| formula | space group | functional | result |
|---|---|---|---|
| C7H13FeNO9 | No. 2 | r2SCAN+U+rVV10 shifted to the HSE06 gap | refractive index n at 10° from [100] (λ = 589 nm) 1.48; RI at 589 nm (28° from the c axis) 1.66; RI at 589 nm (vibration direction 27° from b) 2.25 |
| Ba3PtGa3 | C2/m | r2SCAN | N(E_F) including spin-orbit coupling 0.49 per eV per atom |
| Ag2Cu2TiS4 | No. 121 | r2SCAN | hole effective mass in the ab plane 1.8 m_0; hole effective mass along the c axis 0.98 m_0 |
| Rb3LaSc2Se6 | No. 12 | HSE06 | calculated lowest direct bandgap 3.04 eV; calculated energy gap including spin-orbit interaction 2.41 eV; calculated direct gap E_g,dir with spin-orbit coupling included 3.00 eV |